Formula & Case & Method & Remark & Result \\
\hline
Cl_O in the Ru(0001)/a-HfO$_{2}$/Ru(0001) stack & 8.6 Å from the electrode's outer plane at interface 1, in the amorphous HfO2, at a site bonded to 3 Hf, 10.5×10¹³ per cm² & DFT-r2SCAN & one site in one model; the charge is unsure & stable charge state for E$_{F}$ at the electrode Fermi level 1 e \\
interstitial oxygen in a stack of amorphous Ta$_{2}$O$_{5}$ sandwiched between TiN(001) electrodes with 5.2 more O atoms per nm² & 8.7 Å from the electrode's outer plane at interface 1, in the amorphous Ta2O5, 8.6×10¹³ per cm² & LAK & one site in one model & stable charge state for E$_{F}$ at the electrode Fermi level -2 e; number of electrons transferred from the defect to the electrode (Bader) -0.52; Bader partial charge of O -1.33 e \\
Ti on Hf's site in a stack of amorphous HfO2 between TiN(001) electrodes & 8.7 Å from the electrode's outer plane at interface 2, in the amorphous HfO2, at a site bonded to 6 O, 8.6×10¹³ per cm² & LAK & one site in one model & stable charge state for E$_{F}$ at the electrode Fermi level -1 e; number of electrons transferred from the defect to the electrode (Bader) -0.45; Bader partial charge of Ti 2.07 e \\
interstitial O in a stack of amorphous HfO2 and amorphous SiO2 between TiN(001) electrodes with 1.7 more O per nm² & 10.9 Å from the electrode's outer plane at interface 2 (with the amorphous SiO2) and 0.1 Å from the boundary between the oxides, in the amorphous HfO2, 8.6×10¹³ per cm² & LAK & one site in one model; the defect moves or rebonds away from this site & stable charge state for E$_{F}$ at the electrode Fermi level -2 e; number of electrons transferred from the defect to the electrode (Bader) -0.97; Bader partial charge of O -1.54 e \\